Calculated properties

At the HSE06-D3(BJ)//r2SCAN+rVV10 with a CCSD(T) cluster correction level, the etch step (*O)SiF3 + Cl(g) → *O• + SiClF3(g) (Cl• breaking the last Si-O back bond, from the Si side; once the site has reacted with 2 HF) on α-cristobalite SiO₂(101) with 4.9 F atoms per nm² (1.63 nm² slab cell) (remark: not checked against measurements; without the halogen atom's spin-orbit coupling) shows an adsorption energy E_ads prior to reaction, with negative values for exothermic adsorption of -0.16 eV, a ΔE_rxn (separated reactants → separated products) of 1.64 eV and a ΔE_rxn (separated reactants → adsorbed products, before desorption) of 1.27 eV.
According to rev-vdW-DF2//r2SCAN+rVV10, the etch step (*N)2(*NH)SiF + HF(g) → (*N)(*NH)SiF2 + *NH (HF breaking the Si-N back bond (to *N), with a neighbouring group of the surface as the proton's relay) on β-Si₃N₄(0001) with OH and NH coverages of 6.0 and 6.0 nm⁻² (A_cell = 1.50 nm²) (remark: not checked against measurements; the surface is metastable, as it has a lower form) has an adsorption energy ΔE_ads of the unreacted species (more negative = more strongly bound) of -0.58 eV, a reaction energy from separated reactants to product of 0.33 eV and a reaction energy from separated reactants to product at the most favorable site found of -0.14 eV.